Computed values

Calculations on pentanenitrile adsorbed on amorphous SiO2 with 4.1 OH/nm² (1.45 nm² of surface per supercell) with rev-vdW-DF2//r2SCAN+rVV10 (remark: not checked against measurements; one patch of a glass that a learned potential made; the slab has a lower form) yield a molecular adsorption energy (negative if bound) of -1.19 eV.